yttrium–cerium co-doped tetragonal HfO₂ (P42/nmc), on 6.25% and 3.12% of cation sites respectively, with 1.56% of O sites vacant as compensation, no applied stress, one SQS realization with cell contents Hf₂₉Y₂CeO₆₃ by r2SCAN+rVV10 (remark: not checked against measurements; the tetragonal cell is distorted, and is tetragonal only on average) => Hill bulk modulus 165 GPa, Hill shear modulus 59 GPa
tetragonal (P42/nmc) Hf0.5Zr0.5O2 with Sr on 6.25% of the cation sites and Ta on 12.5% of the cation sites, stress-free, one quasi-random Hf13Zr13Ta4Sr2O64 cell by r2SCAN+rVV10 (remark: not checked against measurements; the tetragonal cell is distorted, and is tetragonal only on average) => Hill bulk modulus 227 GPa, Hill shear modulus 81 GPa
monoclinic (P21/c) Hf0.5Zr0.5O2 with Ga on 3.12% of the cation sites and P on 3.12% of the cation sites, stress-free, one quasi-random Hf15Zr15GaPO64 cell by r2SCAN+rVV10 (remark: not checked against measurements) => Hill bulk modulus 214 GPa, Hill shear modulus 89 GPa
polar orthorhombic (space group No. 29) ZrO₂ co-substituted with La (6.25% of cation sites) and Sc (6.25% of cation sites) plus compensating O-site vacancies (3.12% of O sites), no applied stress, one SQS realization with cell contents Zr₂₈La₂Sc₂O₆₂ by DFT-PBEsol (remark: not checked against measurements; a more distorted form of the stress-free polar phase is lower) => Hill bulk modulus 194 GPa, Hill shear modulus 85 GPa
Hf₀.₅Zr₀.₅O₂:Tb (Pca2₁, 6.25% cation-site substitution, 1.56% of O sites vacant for charge balance), no applied stress, one SQS realization with cell contents Hf₁₅Zr₁₅Tb₂O₆₃ by r2SCAN+rVV10 (remark: not checked against measurements) => Hill bulk modulus 212 GPa, Hill shear modulus 105 GPa
HfO₂:(La,V) in the polar Pca2₁ phase, on 3.12% and 3.12% of cation sites respectively, no applied stress, one SQS realization with cell contents Hf₃₀LaVO₆₄ by DFT (LDA) (remark: not checked against measurements) => Hill bulk modulus 175 GPa, Hill shear modulus 104 GPa
monoclinic ZrO₂, space group P21/c, doped with sodium (6.25% of cation sites) and containing 4.69% compensating oxygen vacancies, no applied stress, one SQS realization with cell contents Zr₃₀Na₂O₆₁ by r2SCAN+rVV10 (remark: not checked against measurements) => Hill bulk modulus 184 GPa, Hill shear modulus 82 GPa
La-doped, O-deficient tetragonal Hf₀.₂₅Zr₀.₇₅O₂ (P42/nmc) with La on 6.25% of cation sites and compensating vacancies on 1.56% of O sites, no applied stress, one SQS realization with cell contents Zr₂₃Hf₇La₂O₆₃ by r2SCAN+rVV10 (remark: not checked against measurements) => Hill bulk modulus 171 GPa, Hill shear modulus 55 GPa
ZrO₂:(Si,Ti) in the polar Pca2₁ phase, on 3.12% and 3.12% of cation sites respectively, no applied stress, one SQS realization with cell contents Zr₃₀SiTiO₆₄ by DFT-HSE06 (remark: not checked against measurements; the polar phase is strongly distorted) => Hill bulk modulus 189 GPa, Hill shear modulus 76 GPa
ZrO₂:(Ge,Ti) in the polar Pca2₁ phase, on 6.25% and 6.25% of cation sites respectively, no applied stress, one SQS realization with cell contents Zr₂₈Ge₂Ti₂O₆₄ by DFT (LDA) (remark: not checked against measurements; uncertain, as one strain is very soft) => Hill bulk modulus 192 GPa, Hill shear modulus 93 GPa
HfO₂:(Ba,Nb) in the polar Pca2₁ phase, on 6.25% and 12.5% of cation sites respectively, no applied stress, one SQS realization with cell contents Hf₂₆Nb₄Ba₂O₆₄ by DFT-PBEsol (remark: not checked against measurements) => Hill bulk modulus 182 GPa, Hill shear modulus 94 GPa
polar orthorhombic (space group No. 29) HfO₂ co-substituted with Y (12.5% of cation sites) and Ge (6.25% of cation sites) plus compensating O-site vacancies (3.12% of O sites), no applied stress, one SQS realization with cell contents Hf₂₆Y₄Ge₂O₆₂ by DFT (LDA) (remark: not checked against measurements) => Hill bulk modulus 200 GPa, Hill shear modulus 86 GPa
HfO₂:(Al,H) in the polar Pca2₁ phase, 6.25% cation-site Al and 3.12% anion-site H, no applied stress, one SQS realization with cell contents Hf₃₀Al₂O₆₂H₂ by r2SCAN+rVV10 (remark: not checked against measurements) => Hill bulk modulus 213 GPa, Hill shear modulus 111 GPa
yttrium and tungsten co-doped tetragonal-phase Hf₀.₅Zr₀.₅O₂ (P42/nmc), at 6.25% and 3.12% of cation sites, respectively, no applied stress, one SQS realization with cell contents Zr₁₅Hf₁₄Y₂WO₆₄ by r2SCAN+rVV10 (remark: not checked against measurements) => Hill bulk modulus 186 GPa, Hill shear modulus 63 GPa
Mg-doped polar orthorhombic (Pca2_1) HfO₂ with Mg on 3.12% of cation sites, compensating vacancies on 1.56% and uncompensated vacancies on 3.12% of the O sites, no applied stress, one SQS realization with cell contents Hf₃₁MgO₆₁ by DFT-HSE06 (remark: not checked against measurements) => Hill bulk modulus 206 GPa, Hill shear modulus 107 GPa
tetragonal (P42/nmc) ZrO2 with Sr on 6.25% of the cation sites and W on 6.25% of the cation sites, stress-free, one quasi-random Zr28Sr2W2O64 cell by r2SCAN+rVV10 (remark: not checked against measurements) => Hill bulk modulus 171 GPa, Hill shear modulus 54 GPa